Simulation summary

Crystal & System & Method & Remark & Result \\
\hline
non-crystalline GeS$_2$ & reaction Ge-S + HCl → Ge-Cl + H-S of one molecule with one Ge-S bond, 3 typical bonds, averaged & r²SCAN on r²SCAN+rVV10 geometries & barely checked against measurements; a learned potential made the glass; probably about 0.2 eV too low, to judge by coupled cluster on molecules; at some sites a higher saddle may lie on the way & reaction barrier measured from the free molecule and the empty glass 1.22 eV; activation barrier ΔE‡ referenced to the molecule's most stable precursor state at the bond 1.12 eV \\
non-crystalline CaMgSi$_2$O$_6$ & reaction Ca-O + H2 → Ca-H + H-O of one molecule with one Ca-O bond, 3 typical bonds, averaged & PBE0-D3(BJ) on r²SCAN+rVV10 geometries & barely checked against measurements; a learned potential made the glass; probably about 0.2 eV too low, to judge by coupled cluster on molecules; the search is unsure in glasses with a metal; many such bonds gave no path; at some sites the attacked bond doesn't fully break; at some sites it includes a lasting rearrangement of the glass & reaction barrier measured from the free molecule and the empty glass 2.35 eV \\
non-crystalline Zr$_2$Al$_2$O$_7$ & reaction Al-O + H2 → Al-H + H-O of one molecule with one Al-O bond, attack at Al with 4 O nearest neighbors, breaking a typical 1.73 Å bond to O, which has 2 Al and 1 Zr neighbors and bond angles of 117° and 130° with that bond & rev-vdW-DF2 on r²SCAN+rVV10 geometries & barely checked against measurements; a learned potential made the glass; other bonds change too; probably about 0.2 eV too low, to judge by coupled cluster on molecules; the search is unsure in glasses with a metal; the attacked bond doesn't fully break & reaction barrier measured from the free molecule and the empty glass 2.30 eV \\
amorphous Si$_{28}$B$_{24}$N$_{54}$C$_{8}$H$_{10}$ cell representing SiBCN with 8 at.% H & reaction B-N + HBr → B-Br + H-N of one molecule with one B-N bond, for one 1.43 Å bond taken as typical, between an attacked B with 2 N and 1 C nearest neighbours and a leaving N with 2 B and 1 Si at 107° and 120° to the bond & r²SCAN on r²SCAN+rVV10 geometries & barely checked against measurements; the glass is a bond-switching model; this glass's gap and easiest reactions may be those of defects; probably about 0.2 eV too low, to judge by coupled cluster on molecules; the highest of 2 saddles; the attacked bond doesn't fully break & reaction barrier measured from the free molecule and the empty glass 2.63 eV; activation barrier ΔE‡ referenced to the molecule's most stable precursor state at the bond 3.03 eV \\
non-crystalline GeSe$_2$ & reaction Ge-Se + NH3 → Ge-NH2 + H-Se of one molecule with one Ge-Se bond, 3 typical bonds, averaged & r²SCAN+rVV10 & barely checked against measurements; a learned potential made the glass; probably about 0.2 eV too low, to judge by coupled cluster on molecules; a higher saddle may lie on the way; at some sites a higher saddle may lie on the way & reaction barrier measured from the free molecule and the empty glass 1.20 eV; activation barrier ΔE‡ referenced to the molecule's most stable precursor state at the bond 1.29 eV \\
non-crystalline Hf$_2$Si$_2$O$_5$N$_2$ & reaction Hf-N + H2 → Hf-H + H-N of one molecule with one Hf-N bond, scission of one typical 2.22 Å bond, first shell of attacked Hf: 3 O + 4 N, of departing N: 4 Hf, Hf–N–Hf angles involving this bond 94°, 112° and 113° & r²SCAN+rVV10 & barely checked against measurements; a learned potential made the glass; other bonds change too; probably about 0.2 eV too low, to judge by coupled cluster on molecules; the search is unsure in glasses with a metal; the attacked bond doesn't fully break; includes a lasting rearrangement of the glass & reaction barrier measured from the free molecule and the empty glass 1.66 eV \\
borophosphosilicate glass with a 3:2:14 molar ratio of boron to phosphorus to silicon (model composition Si$_{28}$B$_6$P$_4$O$_{75}$) & reaction P=O + HCl → P(Cl)-OH of one molecule with one P=O bond, attack on P with 4 O ligands, at one double bond of length 1.45 Å selected for a low TS, its O attached to 1 P & r²SCAN+rVV10 & barely checked against measurements; the glass is a bond-switching model; probably about 0.2 eV too low, to judge by coupled cluster on molecules; the highest of 2 saddles & reaction barrier measured from the free molecule and the empty glass 0.48 eV; activation barrier ΔE‡ referenced to the molecule's most stable precursor state at the bond 0.99 eV \\
hydrogenated amorphous silicon carbonitride (SiCN:H) with 21% H (modelled as Si46N32C26H28) & reaction Si-H + HBr → Si-Br + H2 of one molecule with one Si-H bond, at one 1.5 Å bond picked as typical, with the attacked Si bonded to H at 1.50, C at 1.78, C at 1.82 and C at 1.97 Å, and the leaving H to 1 Si & PBE0-D3(BJ) on r²SCAN+rVV10 geometries & barely checked against measurements; the glass is a bond-switching model; other bonds change too; this glass's gap and easiest reactions may be those of defects; probably about 0.2 eV too low, to judge by coupled cluster on molecules & reaction barrier measured from the free molecule and the empty glass 0.62 eV; activation barrier ΔE‡ referenced to the molecule's most stable precursor state at the bond 1.24 eV \\
hydroxylated α-cristobalite SiO$_2$(101) with 4.9 single silanols per nm² & reaction O-GaEt2* + O3 → O-GaEt(CH2CH2-OOOH)* (oxidant's insertion; following O-H* + GaEt3 → O-GaEt2* + C2H6; the grafted Ga is bonded to one O and one OH of the surface), 1.63 nm² slab cell & ωB97M-V//r²SCAN+rVV10 & not checked against measurements; a higher saddle may lie on the way; a lower path may exist; one determinant describes ozone poorly & transition state energy with respect to the isolated reactants 0.40 eV; activation energy for the back reaction 2.86 eV \\
amorphous La2Si2O7 & reaction La-O + CH3OH → La-OCH3 + H-O of one molecule with one La-O bond, lowest found in a search over such bonds & r²SCAN+rVV10 & barely checked against measurements; a learned potential made the glass; probably about 0.2 eV too low, to judge by coupled cluster on molecules; the search is unsure in glasses with a metal; the molecule may have easier ways to react & reaction barrier measured from the free molecule and the empty glass -0.60 eV \\
amorphous In2O3 & reaction In-O + H2 → In-H + H-O of one molecule with one In-O bond, at one 2.13 Å bond picked for a low transition state, with the attacked In bonded to 5 O, and the leaving O to 4 In at angles of 102°, 112° and 141° to the bond & r²SCAN on r²SCAN+rVV10 geometries & barely checked against measurements; a learned potential made the glass; other bonds change too; probably about 0.2 eV too low, to judge by coupled cluster on molecules; the search is unsure in glasses with a metal; reducing the cations instead may be far more favourable; includes a lasting rearrangement of the glass & reaction barrier measured from the free molecule and the empty glass 0.95 eV \\
amorphous SiOCN with 11% H (modelled as Si40O40N18C10H14) & reaction Si-N + CH3OH → Si-OCH3 + H-N of one molecule with one Si-N bond, at one 1.74 Å bond picked for a low transition state, with the attacked Si bonded to 1 O and 3 N, and the leaving N to 3 Si at angles of 110° and 115° to the bond & r²SCAN on r²SCAN+rVV10 geometries & barely checked against measurements; the glass is a bond-switching model; probably about 0.2 eV too low, to judge by coupled cluster on molecules; the attacked bond doesn't fully break & reaction barrier measured from the free molecule and the empty glass 0.41 eV; activation barrier ΔE‡ referenced to the molecule's most stable precursor state at the bond 0.86 eV \\
hydroxylated β-Ga$_2$O$_3$ substrate, (010) face, OH site density 5.8 nm^-2 (terminal) and 5.8 nm^-2 (bridging) & reaction O-H* + WF6 → O-WF5* + HF (first ligand exchange), 1.37 nm² slab cell & HSE06-D3(BJ)//r²SCAN+rVV10 & r2SCAN+rVV10 missed its lab check on barriers; a higher saddle may lie on the way; a lower path may exist & transition state energy with respect to the isolated reactants -0.44 eV; barrier for the back reaction out of an intermediate 0.81 eV; overall energy barrier including desorption (largest rise from any state to a later one) 0.58 eV \\
non-crystalline Zn$_2$SiO$_4$ & reaction Si-O + NH3 → Si-NH2 + H-O of one molecule with one Si-O bond, for one 1.63 Å Si–O bond chosen for a low-energy transition state, attacked Si bonded to 4 O, leaving O bonded to 1 Si and 2 Zn at 112° and 141° to that bond & PBE0-D3(BJ) on r²SCAN+rVV10 geometries & barely checked against measurements; a learned potential made the glass; other bonds change too; probably about 0.2 eV too low, to judge by coupled cluster on molecules; the search is unsure in glasses with a metal; the attacked bond doesn't fully break; includes a lasting rearrangement of the glass & reaction barrier measured from the free molecule and the empty glass 0.50 eV \\
non-crystalline As$_2$Se$_3$ & reaction As-Se + NH3 → As-NH2 + H-Se of one molecule with one As-Se bond, one bond selected for low E$_{TS}$, r = 2.46 Å, CN(attacked As) = 3 Se, CN(leaving Se) = 2 As, θ(As–Se–As) = 91° & rev-vdW-DF2 on r²SCAN+rVV10 geometries & barely checked against measurements; a learned potential made the glass; probably about 0.2 eV too low, to judge by coupled cluster on molecules & reaction barrier measured from the free molecule and the empty glass 0.82 eV; activation barrier ΔE‡ referenced to the molecule's most stable precursor state at the bond 1.10 eV \\
non-crystalline TeO$_2$ & reaction Te-O + NH3 → Te-NH2 + H-O of one molecule with one Te-O bond, 3 typical bonds, averaged & r²SCAN+rVV10 & barely checked against measurements; a learned potential made the glass; probably about 0.2 eV too low, to judge by coupled cluster on molecules; many such bonds gave no path; at some sites the attacked bond doesn't fully break; at some sites a higher saddle may lie on the way & reaction barrier measured from the free molecule and the empty glass 1.64 eV \\
amorphous hydrogenated silicon carbide (a-SiC:H) containing 42 at.% hydrogen (Si$_{40}$C$_{44}$H$_{60}$ model) & reaction Si-H + H2S → Si-SH + H2 of one molecule with one Si-H bond, cleavage of one typical 1.49 Å bond between the attacked Si (bonded to 2 H, 2 C) and H (bonded to 1 Si) & PBE0-D3(BJ) on r²SCAN+rVV10 geometries & barely checked against measurements; the glass is a bond-switching model; probably about 0.2 eV too low, to judge by coupled cluster on molecules & reaction barrier measured from the free molecule and the empty glass 2.20 eV; activation barrier ΔE‡ referenced to the molecule's most stable precursor state at the bond 2.03 eV \\
non-crystalline GeSe & reaction Ge-Se + NH3 → Ge-NH2 + H-Se of one molecule with one Ge-Se bond, for one representative 2.4 Å Ge–Se bond, attacked Ge coordinated by 4 Se, leaving Se by 2 Ge, Ge–Se–Ge angle 98° & rev-vdW-DF2 on r²SCAN+rVV10 geometries & barely checked against measurements; a learned potential made the glass; probably about 0.2 eV too low, to judge by coupled cluster on molecules; a higher saddle may lie on the way & reaction barrier measured from the free molecule and the empty glass 1.67 eV \\
non-crystalline InGaZnO$_4$ & reaction In-O + NH3 → In-NH2 + H-O of one molecule with one In-O bond, indium–oxygen bond of 2.13 Å taken as representative, attacked indium with 5 O neighbours, leaving oxygen bonded to 1 Ga, 2 Zn and 1 In at 110°, 114° and 116° to the bond & r²SCAN on r²SCAN+rVV10 geometries & barely checked against measurements; a learned potential made the glass; other bonds change too; probably about 0.2 eV too low, to judge by coupled cluster on molecules; the search is unsure in glasses with a metal & reaction barrier measured from the free molecule and the empty glass 2.30 eV \\